With hybrid DFT (HSE06), we obtain for CuMg14MnO16 in Pmmm a calculated band gap of 0.13 eV. Calculations on Cs4Rb2ZnFeO5 in Cm with r2SCAN+U yield a calculated E_g (direct) of 2.01 eV. With DFT (r2SCAN), we obtain for CaLaRu2Si4 in Pm a V_zz at the Ca nucleus of -0.27 ×10²¹ V/m², a Ca quadrupolar asymmetry parameter η_Q of 0.52, a magnitude of the Ca quadrupole coupling constant of 0.270 MHz, a highest ν_NQR(Ca) of 0.056 MHz, a V_zz at the La nucleus of 1.42 ×10²¹ V/m² and a La quadrupolar asymmetry parameter η_Q of 0.65. With DFT (r2SCAN), we obtain for Rh4PdPt3 in C2/m (remark: metallic, and in good metals electrons carry most of the heat) a K/G of 2.36, a speed of longitudinal sound waves of 5.00 km s⁻¹, a transverse speed of sound of 2.60 km s⁻¹, an average sound velocity of 2.91 km s⁻¹, a characteristic Debye temperature Θ of 356 K and a minimum phonon thermal conductivity of 0.96 W/(m K). With DFT (r2SCAN), we obtain for WNi4P16 in C2/c a volume per atom of 14.5 Å³/atom. Calculations on Ac2(CN2)Se2 in C2/m with DFT (r2SCAN) yield a V_zz at the Ac nucleus of 9.70 ×10²¹ V/m², an Ac quadrupolar asymmetry parameter η_Q of 0.72, a V_zz at the C nucleus of -4.26 ×10²¹ V/m², a C quadrupolar asymmetry parameter η_Q of 0.04, a V_zz at the N nucleus of 1.27 ×10²¹ V/m² and a N quadrupolar asymmetry parameter η_Q of 0.27. Calculations on Sr2Pd3Ga4Sn in P-4m2 with DFT (r2SCAN) yield a Pd 4d electron count per atom (filled states) of 9.4, a band center ε_4d − E_F of occupied Pd states of -3.27 eV, a Ga 4s electron count per atom (filled states) of 1.3, a band center ε_4s − E_F of occupied Ga states of -6.31 eV, a Ga 4p electron count per atom (filled states) of 2.3 and a band center ε_4p − E_F of occupied Ga states of -2.73 eV. With DFT (r2SCAN), we obtain for Y8PdCu2 in C2/m an elastic constant C44 of 31.3 GPa, an elastic constant C55 of 8.4 GPa, an elastic constant C66 of 34.2 GPa, an elastic constant C15 of 0.9 GPa, an elastic constant C25 of -1.3 GPa and an elastic constant C35 of -8.2 GPa.